ωB97M-V//ωB97X-D3(BJ) run on gas-phase unimolecular decomposition of the CuCl(OH2) cation to Cu(OH2) + Cl⁺ (remark: not checked against measurements; the double hybrid and the other functionals disagree) finished: dissociation energy at 0 K = 8.70 eV
ωB97M-V//ωB97X-D3(BJ) run on gas-phase dissociation SiMe(OSiH3)⁻ → SiMe⁻ + SiH3O (remark: not checked against measurements) finished: dissociation energy at 0 K = 4.99 eV
ωB97M-V//ωB97X-D3(BJ) run on the gas-phase dissociation ZrCl3(NHMe)⁺ → ZrCl2(NHMe) + Cl⁺ (remark: not checked against measurements) finished: dissociation energy at 0 K = 8.96 eV
ωB97M-V//ωB97X-D3(BJ) run on gas-phase dissociation BH2Ph⁺ → BH2⁺ + Ph (remark: not checked against measurements) finished: dissociation energy at 0 K = 4.24 eV
ωB97M-V//ωB97X-D3(BJ) run on the gas-phase dissociation SnMe2(iPr)⁻ → SnMe2 + iPr⁻ (remark: not checked against measurements) finished: dissociation energy at 0 K = 3.26 eV
ωB97M-V//ωB97X-D3(BJ) run on the gas-phase dissociation GaH(NMe2)⁻ → Ga(NMe2) + H⁻ (remark: not checked against measurements) finished: dissociation energy at 0 K = 1.87 eV
ωB97M-V//ωB97X-D3(BJ) run on gas-phase dissociation TiCp(NH2)2⁺ → TiCp(NH2)⁺ + NH2 (remark: not checked against measurements) finished: dissociation energy at 0 K = 3.50 eV
ωB97M-V//ωB97X-D3(BJ) run on gas-phase dissociation Pd(hfac)⁻ → Pd + hfac⁻, hfac: hexafluoroacetylacetonato (remark: not checked against measurements) finished: dissociation energy at 0 K = 0.58 eV
ωB97M-V//ωB97X-D3(BJ) run on gas-phase dissociation Si(O)H(OH)⁺ → Si(O)H⁺ (rearranged) + OH (remark: not checked against measurements) finished: dissociation energy at 0 K = 0.97 eV
ωB97M-V//ωB97X-D3(BJ) run on gas-phase dissociation IrCp(CO)(py)⁺ → Ir(CO)(py) + Cp⁺, py: pyridine (remark: not checked against measurements) finished: dissociation energy at 0 K = 5.56 eV
ωB97M-V//ωB97X-D3(BJ) run on gas-phase dissociation Ge(OH)(Me-amd)⁺ → Ge(Me-amd)⁺ + OH, Me-amd: N,N'-dimethylacetamidinato (remark: not checked against measurements) finished: dissociation energy at 0 K = 2.22 eV
ωB97M-V//ωB97X-D3(BJ) run on removal of one neutral OH fragment from the free ScI2(OH)⁻ ion to leave ScI2⁻ (remark: not checked against measurements; unsure, as CCSD(T) disagrees; spin-contaminated) finished: dissociation energy at 0 K = 5.26 eV
ωB97M-V//ωB97X-D3(BJ) run on gas-phase dissociation GaCl(NMe2)⁻ → GaCl + NMe2⁻ (remark: not checked against measurements) finished: dissociation energy at 0 K = 2.68 eV
ωB97M-V//ωB97X-D3(BJ) run on gas-phase dissociation Te(SiMe3)Cl⁻ → TeCl⁻ + SiMe3 (remark: not checked against measurements) finished: dissociation energy at 0 K = 2.34 eV
ωB97M-V//ωB97X-D3(BJ) run on TiF3(NH3)⁺ → TiF3⁺ + NH3 (gas phase) (remark: not checked against measurements) finished: dissociation energy at 0 K = 3.18 eV
ωB97M-V//ωB97X-D3(BJ) run on the gas-phase dissociation InMe(NCO)⁺ → InMe⁺ + NCO (remark: not checked against measurements) finished: dissociation energy at 0 K = 3.05 eV
ωB97M-V//ωB97X-D3(BJ) run on gas-phase dissociation MoCp(CO)2⁺ → MoCp(CO)⁺ + CO (remark: not checked against measurements; far from the other functionals; a ground state's spin is unsure) finished: dissociation energy at 0 K = 1.52 eV
ωB97M-V//ωB97X-D3(BJ) run on gas-phase dissociation GaCl2(dmp)⁻ (rearranged) → GaCl2⁻ + dmp, dmp: 3-dimethylaminopropyl (remark: not checked against measurements) finished: dissociation energy at 0 K = 1.18 eV
ωB97M-V//ωB97X-D3(BJ) run on splitting of the free VI⁺ molecular ion into a singly charged vanadium cation and a neutral iodine atom (remark: not checked against measurements; includes a large, rough spin-orbit shift) finished: dissociation energy at 0 K = 2.22 eV
ωB97M-V//ωB97X-D3(BJ) run on gas-phase dissociation Ga(MeCp)Me⁺ → GaMe + MeCp⁺ (remark: not checked against measurements; a ground state's spin is unsure) finished: dissociation energy at 0 K = 3.90 eV
ωB97M-V//ωB97X-D3(BJ) run on gas-phase dissociation ZrCpMe3⁺ → ZrMe3 + Cp⁺ (remark: not checked against measurements) finished: dissociation energy at 0 K = 4.61 eV
ωB97M-V//ωB97X-D3(BJ) run on the gas-phase dissociation VI2⁺ → VI + I⁺ (remark: not checked against measurements; includes a large, rough spin-orbit shift) finished: dissociation energy at 0 K = 4.72 eV
ωB97M-V//ωB97X-D3(BJ) run on the gas-phase dissociation BrF5⁻ → BrF4⁻ + F (remark: not checked against measurements) finished: dissociation energy at 0 K = 0.82 eV
ωB97M-V//ωB97X-D3(BJ) run on gas-phase dissociation SnEtCl2⁺ → SnCl2 + C2H5⁺ (remark: not checked against measurements) finished: dissociation energy at 0 K = 1.20 eV
ωB97M-V//ωB97X-D3(BJ) run on the gas-phase dissociation CF2BrI⁻ → CFBrI + F⁻ (remark: not checked against measurements) finished: dissociation energy at 0 K = 3.01 eV
ωB97M-V//ωB97X-D3(BJ) run on bond cleavage in gaseous GeCl2I2⁻ yielding GeClI2⁻ and a neutral Cl atom (remark: not checked against measurements) finished: dissociation energy at 0 K = 2.21 eV
ωB97M-V//ωB97X-D3(BJ) run on gas-phase dissociation SnMe3(dmae)⁻ → SnMe3⁻ + dmae, dmae: 2-dimethylaminoethoxo (remark: not checked against measurements; the ion is at best metastable; a dipole-bound anion wouldn't show in this basis) finished: dissociation energy at 0 K = 1.61 eV
ωB97M-V//ωB97X-D3(BJ) run on gas-phase dissociation WF6(PMe3)⁺ (in loosely held pieces) → WF5(PMe3) + F⁺ (remark: not checked against measurements) finished: dissociation energy at 0 K = 14.10 eV
ωB97M-V//ωB97X-D3(BJ) run on gas-phase unimolecular decomposition of the HfF3Cl cation to HfF3 + Cl⁺ (remark: not checked against measurements) finished: dissociation energy at 0 K = 6.26 eV
ωB97M-V//ωB97X-D3(BJ) run on gas-phase dissociation FNO⁻ (much stretched) → NF⁻ + O (remark: not checked against measurements) finished: dissociation energy at 0 K = 6.75 eV
ωB97M-V//ωB97X-D3(BJ) run on gas-phase dissociation OiPr⁺ (rearranged) → Me2CO⁺ + H, parent molecule: isopropoxyl radical (remark: not checked against measurements) finished: dissociation energy at 0 K = 4.44 eV
ωB97M-V//ωB97X-D3(BJ) run on the gas-phase dissociation AsClBr2⁺ → AsBr2 + Cl⁺ (remark: not checked against measurements) finished: dissociation energy at 0 K = 6.14 eV